Calculated properties

Q: What does PBEsol (partly with r2SCAN force constants) + T-matrix and Boltzmann transport give for vanadium substituting for carbon in 4H-SiC [P6_3mc] (4H polytype, quasi-cubic (k) C site, neutral, 3 unpaired electrons, V relaxed off the site, like an interstitial beside a vacancy, 1e20 defects/cm³, 300 K, relaxation-time approximation) (remark: the same calculation in r2SCAN missed its lab check; leaves out scattering by the defect's spin or reorientation; from a small supercell, whose images affect the defect strongly)?
A: The phonon frequency (below which 50% of the heat is carried) is 2.3 THz and the phonon mean free path (below which 50% of the heat is carried) is 1800 nm.

Q: What does PBEsol (partly with r2SCAN force constants) + T-matrix and Boltzmann transport give for the H_{i} defect in wurtzite GaN (charge +1, no free-carrier scattering, 1e20 defects/cm³, 300 K, relaxation-time approximation) (remark: the same calculation in r2SCAN missed its lab check on dopants that give free carriers; the defect's scattering is probably a little low; rough, as an atom is too loosely held to be harmonic)?
A: The phonon frequency (below which 50% of the heat is carried) is 3.4 THz and the phonon mean free path (below which 50% of the heat is carried) is 170 nm.

Q: What does HSE06 (partly with r2SCAN force constants) + T-matrix and Boltzmann transport give for the Mo_{i} defect in cubic diamond (C) (neutral, 1e20 defects/cm³, 300 K, relaxation-time approximation) (remark: the same calculation in r2SCAN missed its lab check; from a small supercell, whose images affect the defect strongly)?
A: The phonon frequency (below which 50% of the heat is carried) is 5.5 THz and the phonon mean free path (below which 50% of the heat is carried) is 310 nm.

Task: estimate the HSE06 (partly with r2SCAN force constants) + T-matrix and Boltzmann transport result for the O_{As} defect in cubic GaAs (neutral, 1 unpaired electron, O relaxed off the site, 1e20 defects/cm³, 300 K, relaxation-time approximation) (remark: the same calculation in r2SCAN missed its lab check; leaves out scattering by the defect's spin or reorientation).
Answer: phonon frequency (below which 50% of the heat is carried) 1.4 THz and phonon mean free path (below which 50% of the heat is carried) 130 nm

Q: What does PBEsol (partly with r2SCAN force constants) + T-matrix and Boltzmann transport give for Ge on As's site in zinc-blende InAs [F-43m] (charge -1, no free-carrier scattering, 1e20 defects/cm³, 300 K, relaxation-time approximation) (remark: the same calculation in r2SCAN missed its lab check on dopants that give free carriers; the defect's scattering is probably a little low; the change in the bonds probably reaches beyond the atoms calculated; the host's gap nearly or wholly closes in this functional)?
A: The phonon frequency (below which 50% of the heat is carried) is 1.0 THz and the phonon mean free path (below which 50% of the heat is carried) is 330 nm.

Task: estimate the HSE06 (partly with r2SCAN force constants) + T-matrix and Boltzmann transport result for the P_{O} defect in ZnInGaO4 [R3m] (ordered model, (3 Ga + 1 Zn)-coordinated O site, charge +1, P relaxed off the site, no free-carrier scattering, 1e20 defects/cm³, 300 K, relaxation-time approximation) (remark: the same calculation in r2SCAN missed its lab check on dopants that give free carriers; the defect's scattering is probably a little low; the real, disordered material conducts heat much less well).
Answer: phonon frequency (below which 50% of the heat is carried) 1.3 THz and phonon mean free path (below which 50% of the heat is carried) 260 nm

Task: estimate the r2SCAN + T-matrix and Boltzmann transport result for the As_{O} defect in α-Al2O3 [R-3c] (charge +5, As relaxed off the site, like an interstitial beside a vacancy, no free-carrier scattering, 1e20 defects/cm³, 300 K, relaxation-time approximation) (remark: this method missed its lab check on dopants that give free carriers; the defect's scattering is probably a little low).
Answer: phonon frequency (below which 50% of the heat is carried) 4.2 THz and phonon mean free path (below which 50% of the heat is carried) 33 nm

Q: What does HSE06 (partly with r2SCAN force constants) + T-matrix and Boltzmann transport give for Mn on Al's site in wurtzite AlN [P63mc] (charge +2, 2 unpaired electrons, no free-carrier scattering, 1e20 defects/cm³, 300 K, relaxation-time approximation) (remark: the same calculation in r2SCAN missed its lab check on dopants that give free carriers; the defect's scattering is probably a little low; leaves out scattering by the defect's spin or reorientation)?
A: The phonon frequency (below which 50% of the heat is carried) is 3.5 THz and the phonon mean free path (below which 50% of the heat is carried) is 580 nm.